Calculated properties

compound, symmetry, case, functional, remark, result, experimental value
Cs2IBr, Pmmm, 3 + 3 superlattice, PBE+D3(BJ), -, electron effective mass 0.29 electron masses, -
GaAlNAs, "P3m1, trigonal", -, GGA-PBEsol, -, formation energy -0.26 eV per atom, -
AgAuYTlO4, "P-6m2, hexagonal", "m/n superlattice, m = 2, n = 2", SevenNet-0 (machine-learned potential), -, shear modulus (Hill average) 19.52 GPa; Young's modulus (Hill average) 54.80 GPa; elastic constant C11 124.2 GPa; elastic constant C12 61.81 GPa; elastic constant C13 75.50 GPa; elastic constant C33 214.5 GPa, -
europium digermanide, "P6/mmm, hexagonal", -, PW91, doubtful, density of states within about 0.4 eV of the Fermi level 0.417 states/eV per atom; spin polarisation near the Fermi level 16.61 %, -
ordered Mg0.5Zn0.5Sn0.5Si0.5O3, "R3, rhombohedral", "m/n superlattice, m = 1, n = 1", GGA-PBEsol, doubtful, hole mass (harmonic mean over directions) 2.137 m_e, -
MnFeCo4Ni2, "P3m1, trigonal", "m/n superlattice, m = 1, n = 1", MEAM (force field), -, shear modulus (Hill average) 78.53 GPa; Young's modulus (Hill average) 207.3 GPa; elastic constant C11 305.6 GPa; elastic constant C12 143.7 GPa; elastic constant C13 126.7 GPa; elastic constant C33 321.6 GPa, -
hexagonal antiperovskite Ba3NBi, -, -, PET-OMat-S+D3(BJ) (machine-learned potential), -, volume 34.1 Å³ per atom, -
ordered Na0.5Li0.5Cl0.5I0.5, "R3m, rhombohedral", -, GGA-PBE, -, volume 25.5 Å³ per atom, -
VGeO4, Cmmm, 1 + 1 superlattice, SevenNet-0 (machine-learned potential), -, volume 10.1 Å³ per atom, -
Al2LaSbO6, "P4/mmm, tetragonal", "m/n superlattice, m = 2, n = 2", GGA-PBEsol, doubtful, hole mass (harmonic mean over directions) 1.196 m_e, -
Ta2NbC3, P-62m, -, GGA-PBEsol, -, volume 11.3 Å³ per atom, -
VSnSe4, "P-3m1, trigonal", -, PBE+D3(BJ), -, volume 22.3 Å³ per atom, -
molybdenum(IV) selenide, -, "two-dimensional structure, parallel-stacked bilayer, Se on top of Mo", PBE+D2, -, binding energy of the two layers 0.358 J/m², -
CoNiSi2, "Pmm2, orthorhombic", -, WC, -, density of states within about 0.4 eV of the Fermi level 0.399 states/eV per atom; spin polarisation near the Fermi level -15.17 %; largest spin moment on one atom 0.285 μB, -
KCuMnS2, "I-4m2, tetragonal", -, GGA-PBEsol, -, magnetic moment 1.00 μB per atom, -
ordered NiP0.5As0.5, "P-6m2, hexagonal", -, GGA-PBEsol, -, lattice constant a 3.495 Å; lattice constant c 4.907 Å; density 7.145 g/cm³; mean distance to the nearest neighbour 2.351 Å; mean distance from P to its 6 nearest neighbours 2.340 Å, -
CuAl2S4, -, two-dimensional structure, PBE+D3(BJ), doubtful, work function 6.59 eV, -
InSe, -, sheet, HSE06@PBE, -, calculated band gap 2.32 eV, -
2H-CuAlO2, P63/mmc, -, PW91, -, electron effective mass 0.69 electron masses, -
Bi2SSe2, -, "two-dimensional structure, parallel-stacked bilayer, Se on top of Bi", HSE06+D3(BJ), -, ionization energy 6.00 eV, -
MoTe2, -, "sheet, two layers, parallel, Te over Te", rev-vdW-DF2, -, lattice constant a 3.544 Å; mean distance to the nearest neighbour 2.736 Å; height between the outermost atoms 11.46 Å; spacing of the two layers' centres 7.831 Å, -
ordered GaSe0.5S0.5, -, "two-dimensional structure, parallel-stacked bilayer, S on top of Ga", PBE+D3(BJ), -, binding energy of the two layers 0.293 J/m², -
Zn4TeSeS2, P-4m2, 3 + 3 superlattice, GGA-PBE, doubtful, hole mass (harmonic mean over directions) 0.339 m_e, -
zinc-blende AlP, F-43m, -, GGA-PBE, -, density 2.307 g/cm³; mean distance to the nearest neighbour 2.384 Å; lattice constant a 5.506 Å; mean distance from Al to its 4 nearest neighbours 2.384 Å, "density = 2.4 g/cm³ (cubic, 300 K), a = 5.44 Å (zincblende)"
cubic SrZrO3, Pm-3m, -, GGA-PBEsol, -, density 5.346 g/cm³; mean distance to the nearest neighbour 2.236 Å; lattice constant a 4.130 Å; mean distance from Zr to its 6 nearest neighbours 2.065 Å, "density = 5.48 g/cm³ (cubic, theoretical (X-ray) density), a = 4.154 Å (cubic perovskite, high-temperature phase, stable above 1360 K)"
MoSeTe, -, "two-dimensional structure, bilayer, parallel stacking, Se above a hollow site", HSE, doubtful, electron affinity 3.32 eV, -
LaYNi2C4, "Pmm2, orthorhombic", "m/n superlattice, m = 1, n = 1", PET-OMat-S (machine-learned potential), -, formation energy -0.34 eV per atom, -
BiAsSe2Te, -, "two-dimensional structure, parallel-stacked bilayer, Te on top of Bi", r²SCAN, doubtful, ionization energy 5.92 eV, -
Ru2Ni, P-3m1, -, r²SCAN, doubtful: it includes the strain energy of another functional's geometry, formation energy 0.18 eV per atom, -
CaLaBi, "I4/mmm, tetragonal", "m/n superlattice, m = 1, n = 1", GGA-PBEsol, -, formation energy -0.78 eV per atom, -
WSeTe, -, two-dimensional structure, HSE, -, calculated band gap 1.94 eV, -
ZrSnSe4, P3m1, -, PBE+D3(BJ), -, volume 25.2 Å³ per atom, -